{"formula": "h-boron nitride", "case": "defect pair of Be substituting for B and a N-site vacancy (BeB–VN), at the experimental lattice parameters, charge state -2", "xc": "r2SCAN", "remark": "such values missed their lab check", "initial-state N 1s core-level binding-energy shift relative to the perfect crystal, averaged over 2 atoms 2.0 Å from the defect center [eV]": -3.14, "initial-state N 1s core-level binding-energy shift relative to the perfect crystal, averaged over 2 atoms 2.5 Å from the defect center [eV]": -1.80, "initial-state N 1s core-level binding-energy shift relative to the perfect crystal, averaged over 2 atoms 3.0 Å from the defect center [eV]": -1.93, "N 1s XPS binding energy shift from the pristine host (initial-state approximation, one atom 3.7 Å away from the defect center) [eV]": -1.73}